gaseous GaHMe2, name: hydridodimethylgallium by binary-encounter-Bethe (BEB) theory on G0W0 levels//ωB97X-D3(BJ) (remark: not checked against measurements) → total electron-impact ionization cross section at 12 eV 0.438 Å², total electron-impact ionization cross section at 15 eV 1.45 Å², total electron-impact ionization cross section at 20 eV 3.90 Å², total electron-impact ionization cross section at 30 eV 7.16 Å², total electron-impact ionization cross section at 50 eV 9.71 Å², total electron-impact ionization cross section at 70 eV 10.2 Å²
a free-standing (001) film of 6 cation layers cut from polar orthorhombic (Pca21) ZrO2, polar axis c, with 1 × (OH⁻ added on the positive face and H⁺ added on the negative face) per 27 Å² cell by HSE06 on r2SCAN+rVV10 geometries (remark: not checked against measurements; rough, as the bare film leaves this phase) → energy change from the bare film (per pair of charges put on the faces, taking up H2O, negative if favorable) -0.338 eV